Simulation summary

When the (11-20) face of Hf$_{3}$ZrC$_{2}$N$_{2}$ [R3m] (6.5 Å thick layer) is calculated with PET-OMAD-S (machine-learned potential), the surface energy is 3.22 J m⁻².